Computed values

CoPd4Zn in P4/mmm / vdW-DF2 / net magnetization 0.43 μ_B/atom